According to DFT (r2SCAN), Tl$_{2}$K$_{2}$SeS (P2$_{1}$/c, No. 14) (m/n superlattice, m = 2, n = 2) has a mean distance from S to its 7 nearest neighbours of 3.123 Å and a mean distance from Se to its 7 nearest neighbours of 3.199 Å.